Calculated properties

low-density a-InGaZnO4 (ρ = 5.24 g/cm³), O atom (bonded to 1 In, 2 Ga and 1 Zn; 2.57 Å from the defect) at an O vacancy (charge +2; the missing O was bonded to 1 In, 1 Ga and 2 Zn; nearest metals In at 2.3 Å, Zn at 2.4 Å, Zn at 2.5 Å, Ga at 2.8 Å and Zn at 3.4 Å); r2SCAN (remark: such values missed their lab check; a learned potential made the glass); quadrupole coupling C_Q of ¹⁷O: 4.24 MHz; field-gradient asymmetry η: 0.31
amorphous ternary oxide containing indium and zinc in a mole ratio of 1 to 3, O atom (bonded to 4 Zn; 3.46 Å from the defect) at an O vacancy (charge +2; the missing O was bonded to 1 In and 3 Zn; nearest metals Zn at 1.7 Å, In at 2.0 Å, Zn at 2.6 Å, Zn at 3.1 Å and Zn at 3.2 Å); LAK on r2SCAN geometries (remark: such values missed their lab check; a learned potential made the glass); quadrupole coupling C_Q of ¹⁷O: 1.37 MHz
a-InGaZnO (In:Ga:Zn = 2:2:1), O atom (bonded to 1 In and 2 Ga at 1.86 to 2.12 Å), defect-free, melt-quenched sample 8; r2SCAN (remark: such values missed their lab check; a learned potential made the glass); quadrupole coupling C_Q of ¹⁷O: 4.53 MHz; field-gradient asymmetry η: 0.40
amorphous In-Ga-Zn oxide (In:Ga:Zn = 3:1:1), O atom (bonded to 4 In; 2.73 Å from the defect) at an O vacancy holding two H (charge 0; as two H on metals; the missing O was bonded to 1 In and 3 Zn; nearest metals Zn at 1.9 Å, Zn at 2.1 Å, In at 2.1 Å, Zn at 2.8 Å and Zn at 3.3 Å); LAK on r2SCAN geometries (remark: such values missed their lab check; a learned potential made the glass; the sign means little, as η is near 1); quadrupole coupling C_Q of ¹⁷O: -2.86 MHz
amorphous In2O3 (a-In2O3), O atom (bonded to 3 In; 2.83 Å from the defect) at an O vacancy (charge +2; the missing O was bonded to 3 In; nearest metals In at 2.4 Å, In at 2.6 Å, In at 2.8 Å, In at 3.8 Å and In at 3.9 Å); HSE06 on r2SCAN geometries (remark: such values missed their lab check; a learned potential made the glass); quadrupole coupling C_Q of ¹⁷O: 5.73 MHz